Crystal  Symmetry  Case  Functional  Remark  Result
InGaZnO4  P2/m  substitutional Li impurity at the Zn site next to a substitutional W impurity at the In site, cation-ordered structure, lowest-energy configuration for each charge state  HSE06  the supercell may bias an open shell's anisotropy; not checked against measurements  dE_f/dε_∥ ((001) biaxial strain, tension positive, charge state +1, E_F = E_VBM) 132 meV/%; strain derivative of the defect formation energy under uniaxial tension along [100], charge state +1, Fermi level at the VBM 26 meV/%
HfZrO4  Pc  F on O's site next to W on Hf's site, an ordered alloy, in its lowest form at each charge  DD-r2SCAN  the supercell may bias an open shell's anisotropy; not checked against measurements  dE_f/dε for biaxial strain in the (001) plane, tension positive, q = 0 -37 meV/%; slope of defect formation energy vs. axial tensile strain, uniaxial stress in the [100] direction, q = 0 -24 meV/%
rutile SnO2  -  substitutional Mn impurity at the Sn site, most favourable atomic arrangement for each defect charge  r²SCAN  the supercell may bias an open shell's anisotropy; not checked against measurements  dE_f/dε_∥ ((001) biaxial strain, tension positive, charge state -1, E_F = E_VBM) 6 meV/%; strain derivative of the defect formation energy under uniaxial tension along [100], charge state -1, Fermi level at the VBM 1 meV/%
α-Al2O3  R-3c  As on O's site, in its lowest form at each charge  DD-r2SCAN  the supercell may bias an open shell's anisotropy; not checked against measurements  dE_f/dε for biaxial strain in the (001) plane, tension positive, q = 0 -554 meV/%; strain sensitivity of the defect formation energy under [100] uniaxial tensile stress, signed minimum over orientations (q = 0) -223 meV/%; rate of change of the formation energy with uniaxial-stress tensile strain along [100], q = 0, highest value over orientations -182 meV/%
α-quartz SiO2  P3221  substitutional C impurity at the Si site next to interstitial Cu, most favourable atomic arrangement for each defect charge  DD-r2SCAN  the supercell may bias an open shell's anisotropy; not checked against measurements  dE_f/dε_∥ ((001) biaxial strain, tension positive, charge state +2, E_F = E_VBM) 34 meV/%; strain sensitivity of the defect formation energy under [100] uniaxial tensile stress, signed minimum over orientations (q = +2, Fermi level at VBM) -10 meV/%; max. dE_f/dε over orientations (uniaxial stress ∥ [100], tensile ε > 0, q = +2, E_F = E_VBM) 38 meV/%
baddeleyite (ZrO2)  -  substitutional Cl impurity at the O site next to interstitial O, most favourable atomic arrangement for each defect charge  r²SCAN  the supercell may bias an open shell's anisotropy; not checked against measurements  dE_f/dε_∥ ((001) biaxial strain, tension positive, charge state -2, E_F = E_VBM) -155 meV/%; strain derivative of the defect formation energy under uniaxial tension along [100], charge state -2, Fermi level at the VBM -78 meV/%
beta-Si3N4  P63/m  Cd on Si's site, in its lowest form at each charge  DD-r2SCAN  the supercell may bias an open shell's anisotropy; not checked against measurements  dE_f/dε_∥ ((001) biaxial strain, tension positive, charge state -1, E_F = E_VBM) -403 meV/%; strain sensitivity of the defect formation energy under [100] uniaxial tensile stress, signed minimum over orientations (q = -1, Fermi level at VBM) -169 meV/%; max. dE_f/dε over orientations (uniaxial stress ∥ [100], tensile ε > 0, q = -1, E_F = E_VBM) -32 meV/%
HfO2  Pca21  vacancy of O next to a vacancy of O, in its lowest form at each charge  DD-r2SCAN  the supercell may bias an open shell's anisotropy; not checked against measurements  dE_f/dε_∥ ((001) biaxial strain, tension positive, charge state +1, E_F = E_VBM) 34 meV/%; strain derivative of the defect formation energy under uniaxial tension along [100], charge state +1, Fermi level at the VBM 10 meV/%
beta-Ga2O3  C2/m  Be on Ga's site, in its lowest form at each charge  HSE06  the supercell may bias an open shell's anisotropy; not checked against measurements  dE_f/dε for biaxial strain in the (001) plane, tension positive, q = 0 139 meV/%; slope of defect formation energy vs. axial tensile strain, uniaxial stress in the [100] direction, q = 0 27 meV/%
bixbyite In2O3  Ia-3  F on O's site next to Mg on In's site, in its lowest form at each charge  HSE06  the supercell may bias an open shell's anisotropy; not checked against measurements  biaxial strain coefficient of the defect formation energy ((001) plane, tensile positive), lowest value over all orientations, charge state +1, Fermi energy at the valence-band edge 2 meV/%; largest (most positive) strain derivative of the formation energy among defect orientations, (001) biaxial tension, charge state +1, Fermi level at the valence band maximum 40 meV/%; strain sensitivity of the defect formation energy under [110] uniaxial tensile stress, signed minimum over orientations (q = +1, Fermi level at VBM) -2 meV/%; max. dE_f/dε over orientations (uniaxial stress ∥ [110], tensile ε > 0, q = +1, E_F = E_VBM) 14 meV/%
hexagonal La2O3  P-3m1  missing La atom, most favourable atomic arrangement for each defect charge  HSE06  not checked against measurements  dE_f/dε_∥ ((001) biaxial strain, tension positive, charge state -3, E_F = E_VBM) -171 meV/%; strain sensitivity of the defect formation energy under [100] uniaxial tensile stress, signed minimum over orientations (q = -3, Fermi level at VBM) -30 meV/%; max. dE_f/dε over orientations (uniaxial stress ∥ [100], tensile ε > 0, q = -3, E_F = E_VBM) -29 meV/%
hexagonal GeO2  -  missing O atom next to a missing O atom, most favourable atomic arrangement for each defect charge  HSE06  the supercell may bias an open shell's anisotropy; not checked against measurements  dE_f/dε_∥ ((001) biaxial strain, tension positive, charge state -1, E_F = E_VBM) 0 meV/%; strain sensitivity of the defect formation energy under [100] uniaxial tensile stress, signed minimum over orientations (q = -1, Fermi level at VBM) -1 meV/%; max. dE_f/dε over orientations (uniaxial stress ∥ [100], tensile ε > 0, q = -1, E_F = E_VBM) 3 meV/%
rock salt MgO  -  missing Mg atom next to interstitial H, most favourable atomic arrangement for each defect charge  HSE06  the supercell may bias an open shell's anisotropy; not checked against measurements  min. slope of formation energy vs. (001) biaxial tensile strain across orientational variants of the defect, charge 0 -84 meV/%; (dE_f/dε_∥)_max over orientations, (001) biaxial strain, tension positive, q = 0 -3 meV/%; strain sensitivity of the defect formation energy under [110] uniaxial tensile stress, signed minimum over orientations (q = 0) -40 meV/%; rate of change of the formation energy with uniaxial-stress tensile strain along [110], q = 0, highest value over orientations -1 meV/%